Crystal	Case	Functional	Remark	Result
gas-phase reaction In(SH)3 → In(SH)2 + SH	-	a collision-limit estimate on CCSD(T)//PBE0-D3(BJ)	not checked against measurements	common logarithm of an upper bound on the high-pressure-limit rate constant in s⁻¹ at 200 °C -14.7; common logarithm of an upper bound on the high-pressure-limit rate constant in s⁻¹ at 300 °C -9.0; common logarithm of an upper bound on the high-pressure-limit rate constant in s⁻¹ at 400 °C -5.0
the gas-phase reaction SiH2(NMe2)2 → SiH2(NMe2) + NMe2	-	a collision-limit estimate on r²SCAN-D4//PBE0-D3(BJ)	not checked against measurements	common logarithm of an upper bound on the high-pressure-limit rate constant in s⁻¹ at 200 °C -18.5; common logarithm of an upper bound on the high-pressure-limit rate constant in s⁻¹ at 300 °C -11.7; common logarithm of an upper bound on the high-pressure-limit rate constant in s⁻¹ at 400 °C -7.0
gas-phase reaction SnH2I2 → SnH2I + I	-	a collision-limit estimate on CCSD(T)//PBE0-D3(BJ)	not checked against measurements	common logarithm of an upper bound on the high-pressure-limit rate constant in s⁻¹ at 200 °C -11.6; common logarithm of an upper bound on the high-pressure-limit rate constant in s⁻¹ at 300 °C -6.7; common logarithm of an upper bound on the high-pressure-limit rate constant in s⁻¹ at 400 °C -3.2
the gas-phase reaction Ga(hmds)3 → Ga(hmds)2 + hmds	hmds: bis(trimethylsilyl)amido	a collision-limit estimate on r²SCAN-D4//PBE0-D3(BJ)	not checked against measurements	common logarithm of an upper bound on the high-pressure-limit rate constant in s⁻¹ at 200 °C -15.4; common logarithm of an upper bound on the high-pressure-limit rate constant in s⁻¹ at 300 °C -8.5; common logarithm of an upper bound on the high-pressure-limit rate constant in s⁻¹ at 400 °C -3.6
gas-phase reaction SnH3Me → SnH2Me + H	-	a collision-limit estimate on ωB97M(2)//PBE0-D3(BJ)	not checked against measurements	common logarithm of an upper bound on the high-pressure-limit rate constant in s⁻¹ at 200 °C -18.2; common logarithm of an upper bound on the high-pressure-limit rate constant in s⁻¹ at 300 °C -12.0; common logarithm of an upper bound on the high-pressure-limit rate constant in s⁻¹ at 400 °C -7.7
gas-phase reaction [Nb(OMe)5]2 → 2 Nb(OMe)5	-	a collision-limit estimate on ωB97M(2)//PBE0-D3(BJ)	not checked against measurements	common logarithm of an upper bound on the high-pressure-limit rate constant in s⁻¹ at 200 °C 5.2; common logarithm of an upper bound on the high-pressure-limit rate constant in s⁻¹ at 300 °C 8.0; common logarithm of an upper bound on the high-pressure-limit rate constant in s⁻¹ at 400 °C 9.9
the gas-phase reaction AlMe3(OMe2) → AlMe3 + Me2O	-	a collision-limit estimate on ωB97M(2)//PBE0-D3(BJ)	not checked against measurements	common logarithm of an upper bound on the high-pressure-limit rate constant in s⁻¹ at 200 °C 9.1; common logarithm of an upper bound on the high-pressure-limit rate constant in s⁻¹ at 300 °C 10.6; common logarithm of an upper bound on the high-pressure-limit rate constant in s⁻¹ at 400 °C 11.6
gas-phase reaction Cu(C5Me5)2 → Cu(C5Me5) + C5Me5	-	a collision-limit estimate on ωB97M(2)//PBE0-D3(BJ)	not checked against measurements; the functionals disagree widely	common logarithm of an upper bound on the high-pressure-limit rate constant in s⁻¹ at 200 °C -6.8; common logarithm of an upper bound on the high-pressure-limit rate constant in s⁻¹ at 300 °C -2.1; common logarithm of an upper bound on the high-pressure-limit rate constant in s⁻¹ at 400 °C 1.2
gas-phase reaction InMe2(GeH3) → InMe2 + GeH3	-	a collision-limit estimate on r²SCAN-D4//PBE0-D3(BJ)	not checked against measurements	common logarithm of an upper bound on the high-pressure-limit rate constant in s⁻¹ at 200 °C -9.4; common logarithm of an upper bound on the high-pressure-limit rate constant in s⁻¹ at 300 °C -4.8; common logarithm of an upper bound on the high-pressure-limit rate constant in s⁻¹ at 400 °C -1.6
the gas-phase reaction BMe2(SiMe3) → BMe2 + SiMe3	-	a collision-limit estimate on PBE0-D3(BJ)	not checked against measurements	common logarithm of an upper bound on the high-pressure-limit rate constant in s⁻¹ at 200 °C -18.4; common logarithm of an upper bound on the high-pressure-limit rate constant in s⁻¹ at 300 °C -11.9; common logarithm of an upper bound on the high-pressure-limit rate constant in s⁻¹ at 400 °C -7.4
gas-phase reaction MoCl5(NiPr2) → MoCl5 + NiPr2	-	a collision-limit estimate on ωB97M(2)//PBE0-D3(BJ)	not checked against measurements	common logarithm of an upper bound on the high-pressure-limit rate constant in s⁻¹ at 200 °C 5.9; common logarithm of an upper bound on the high-pressure-limit rate constant in s⁻¹ at 300 °C 8.4; common logarithm of an upper bound on the high-pressure-limit rate constant in s⁻¹ at 400 °C 10.2
gas-phase reaction Ga(NH2)2(NMe2) → Ga(NH2)(NMe2) + NH2	-	a collision-limit estimate on CCSD(T)//PBE0-D3(BJ)	not checked against measurements	common logarithm of an upper bound on the high-pressure-limit rate constant in s⁻¹ at 200 °C -23.1; common logarithm of an upper bound on the high-pressure-limit rate constant in s⁻¹ at 300 °C -15.8; common logarithm of an upper bound on the high-pressure-limit rate constant in s⁻¹ at 400 °C -10.8
gas-phase reaction Ba(iPrCp)2 → Ba(iPrCp) + iPrCp	-	a collision-limit estimate on ωB97M-V//PBE0-D3(BJ)	not checked against measurements	common logarithm of an upper bound on the high-pressure-limit rate constant in s⁻¹ at 200 °C -21.6; common logarithm of an upper bound on the high-pressure-limit rate constant in s⁻¹ at 300 °C -14.1; common logarithm of an upper bound on the high-pressure-limit rate constant in s⁻¹ at 400 °C -8.9
the gas-phase reaction CBr → C + Br	-	a collision-limit estimate on CCSD(T)//PBE0-D3(BJ)	not checked against measurements	common logarithm of an upper bound on the high-pressure-limit rate constant in s⁻¹ at 200 °C -20.4; common logarithm of an upper bound on the high-pressure-limit rate constant in s⁻¹ at 300 °C -14.2; common logarithm of an upper bound on the high-pressure-limit rate constant in s⁻¹ at 400 °C -9.8
gas-phase reaction Hf(vinyl)(OMe)3 → Hf(OMe)3 + vinyl	-	a collision-limit estimate on CCSD(T)//PBE0-D3(BJ)	not checked against measurements	common logarithm of an upper bound on the high-pressure-limit rate constant in s⁻¹ at 200 °C -18.6; common logarithm of an upper bound on the high-pressure-limit rate constant in s⁻¹ at 300 °C -11.8; common logarithm of an upper bound on the high-pressure-limit rate constant in s⁻¹ at 400 °C -6.9
gas-phase reaction GeCl2(OMe2) → GeCl2 + Me2O	-	a collision-limit estimate on ωB97M(2)//PBE0-D3(BJ)	not checked against measurements	common logarithm of an upper bound on the high-pressure-limit rate constant in s⁻¹ at 200 °C 10.3; common logarithm of an upper bound on the high-pressure-limit rate constant in s⁻¹ at 300 °C 11.5; common logarithm of an upper bound on the high-pressure-limit rate constant in s⁻¹ at 400 °C 12.4
gas-phase reaction GeH3(NiPr2) → GeH3 + NiPr2	-	a collision-limit estimate on PBE0-D3(BJ)	not checked against measurements	common logarithm of an upper bound on the high-pressure-limit rate constant in s⁻¹ at 200 °C -11.2; common logarithm of an upper bound on the high-pressure-limit rate constant in s⁻¹ at 300 °C -5.9; common logarithm of an upper bound on the high-pressure-limit rate constant in s⁻¹ at 400 °C -2.3
gas-phase reaction SbMe2(OiPr) → SbMe2 + OiPr	-	a collision-limit estimate on CCSD(T)//PBE0-D3(BJ)	not checked against measurements	common logarithm of an upper bound on the high-pressure-limit rate constant in s⁻¹ at 200 °C -14.4; common logarithm of an upper bound on the high-pressure-limit rate constant in s⁻¹ at 300 °C -8.5; common logarithm of an upper bound on the high-pressure-limit rate constant in s⁻¹ at 400 °C -4.4
gas-phase reaction AlBr3(SMe2) → AlBr3 + Me2S	-	a collision-limit estimate on ωB97M-V//PBE0-D3(BJ)	not checked against measurements	common logarithm of an upper bound on the high-pressure-limit rate constant in s⁻¹ at 200 °C 5.0; common logarithm of an upper bound on the high-pressure-limit rate constant in s⁻¹ at 300 °C 7.3; common logarithm of an upper bound on the high-pressure-limit rate constant in s⁻¹ at 400 °C 8.9
gas-phase reaction Fe(mmp)3 → Fe(mmp)2 + mmp	mmp: 1-methoxy-2-methyl-2-propoxo	a collision-limit estimate on ωB97M-V//PBE0-D3(BJ)	not checked against measurements	common logarithm of an upper bound on the high-pressure-limit rate constant in s⁻¹ at 200 °C -7.1; common logarithm of an upper bound on the high-pressure-limit rate constant in s⁻¹ at 300 °C -2.1; common logarithm of an upper bound on the high-pressure-limit rate constant in s⁻¹ at 400 °C 1.4
the gas-phase reaction AlH2F → AlHF + H	-	a collision-limit estimate on r²SCAN-D4//PBE0-D3(BJ)	not checked against measurements	common logarithm of an upper bound on the high-pressure-limit rate constant in s⁻¹ at 200 °C -20.2; common logarithm of an upper bound on the high-pressure-limit rate constant in s⁻¹ at 300 °C -13.8; common logarithm of an upper bound on the high-pressure-limit rate constant in s⁻¹ at 400 °C -9.2
gas-phase reaction GaMe2(NMe2) → GaMe2 + NMe2	-	a collision-limit estimate on CCSD(T)//PBE0-D3(BJ)	not checked against measurements	common logarithm of an upper bound on the high-pressure-limit rate constant in s⁻¹ at 200 °C -18.5; common logarithm of an upper bound on the high-pressure-limit rate constant in s⁻¹ at 300 °C -11.9; common logarithm of an upper bound on the high-pressure-limit rate constant in s⁻¹ at 400 °C -7.2
gas-phase reaction SiCl2 → SiCl + Cl	-	a collision-limit estimate on CCSD(T)//PBE0-D3(BJ)	not checked against measurements	common logarithm of an upper bound on the high-pressure-limit rate constant in s⁻¹ at 200 °C -30.8; common logarithm of an upper bound on the high-pressure-limit rate constant in s⁻¹ at 300 °C -22.6; common logarithm of an upper bound on the high-pressure-limit rate constant in s⁻¹ at 400 °C -16.8
gas-phase reaction ZnFCl → ZnCl + F	-	a collision-limit estimate on ωB97M(2)//PBE0-D3(BJ)	not checked against measurements	common logarithm of an upper bound on the high-pressure-limit rate constant in s⁻¹ at 200 °C -38.4; common logarithm of an upper bound on the high-pressure-limit rate constant in s⁻¹ at 300 °C -28.8; common logarithm of an upper bound on the high-pressure-limit rate constant in s⁻¹ at 400 °C -22.0
gas-phase reaction [Ba(NMe2)2]2 → 2 Ba(NMe2)2	-	a collision-limit estimate on ωB97M(2)//PBE0-D3(BJ)	not checked against measurements	common logarithm of an upper bound on the high-pressure-limit rate constant in s⁻¹ at 200 °C -5.5; common logarithm of an upper bound on the high-pressure-limit rate constant in s⁻¹ at 300 °C -1.2; common logarithm of an upper bound on the high-pressure-limit rate constant in s⁻¹ at 400 °C 1.8
the gas-phase reaction Si(OiPr)4 → Si(OiPr)3 + OiPr	-	a collision-limit estimate on ωB97M(2)//PBE0-D3(BJ)	not checked against measurements	common logarithm of an upper bound on the high-pressure-limit rate constant in s⁻¹ at 200 °C -37.8; common logarithm of an upper bound on the high-pressure-limit rate constant in s⁻¹ at 300 °C -27.4; common logarithm of an upper bound on the high-pressure-limit rate constant in s⁻¹ at 400 °C -20.1
the gas-phase reaction [In(NHMe)3]2 → 2 In(NHMe)3	-	a collision-limit estimate on ωB97M-V//PBE0-D3(BJ)	not checked against measurements	common logarithm of an upper bound on the high-pressure-limit rate constant in s⁻¹ at 200 °C -1.7; common logarithm of an upper bound on the high-pressure-limit rate constant in s⁻¹ at 300 °C 2.1; common logarithm of an upper bound on the high-pressure-limit rate constant in s⁻¹ at 400 °C 4.8
gas-phase reaction Mn(CF3)(CO)5 → Mn(CF3)(CO)4 + CO	-	a collision-limit estimate on CCSD(T)//PBE0-D3(BJ)	not checked against measurements	common logarithm of an upper bound on the high-pressure-limit rate constant in s⁻¹ at 200 °C 0.8; common logarithm of an upper bound on the high-pressure-limit rate constant in s⁻¹ at 300 °C 3.7; common logarithm of an upper bound on the high-pressure-limit rate constant in s⁻¹ at 400 °C 5.7
gas-phase reaction [Ga(vinyl)3]2 → 2 Ga(vinyl)3	-	a collision-limit estimate on r²SCAN-D4//PBE0-D3(BJ)	not checked against measurements; the dimer is a loose pair	common logarithm of an upper bound on the high-pressure-limit rate constant in s⁻¹ at 200 °C 11.8; common logarithm of an upper bound on the high-pressure-limit rate constant in s⁻¹ at 300 °C 13.0
gas-phase reaction ZrH(NMe2)3 → Zr(NMe2)3 + H	-	a collision-limit estimate on ωB97M-V//PBE0-D3(BJ)	not checked against measurements	common logarithm of an upper bound on the high-pressure-limit rate constant in s⁻¹ at 200 °C -19.7; common logarithm of an upper bound on the high-pressure-limit rate constant in s⁻¹ at 300 °C -13.4; common logarithm of an upper bound on the high-pressure-limit rate constant in s⁻¹ at 400 °C -9.0
the gas-phase reaction InHMe2 → InHMe + Me	-	a collision-limit estimate on CCSD(T)//PBE0-D3(BJ)	not checked against measurements	common logarithm of an upper bound on the high-pressure-limit rate constant in s⁻¹ at 200 °C -11.5; common logarithm of an upper bound on the high-pressure-limit rate constant in s⁻¹ at 300 °C -6.4; common logarithm of an upper bound on the high-pressure-limit rate constant in s⁻¹ at 400 °C -2.7
gas-phase reaction CH2I2 → CH2I + I	-	a collision-limit estimate on ωB97M-V//PBE0-D3(BJ)	not checked against measurements	common logarithm of an upper bound on the high-pressure-limit rate constant in s⁻¹ at 200 °C -5.4; common logarithm of an upper bound on the high-pressure-limit rate constant in s⁻¹ at 300 °C -1.5; common logarithm of an upper bound on the high-pressure-limit rate constant in s⁻¹ at 400 °C 1.2